DFT results

Q: What does r2SCAN give for Sr2CuF8 (C2/m)?
A: The log moment slope with log volume is 0.04 and the hydrostatic bulk modulus is 59.0 GPa.

Task: estimate the r2SCAN result for Ba2SrMg (P4mm).
Answer: log moment slope with log volume 0.20 and hydrostatic bulk modulus 11.9 GPa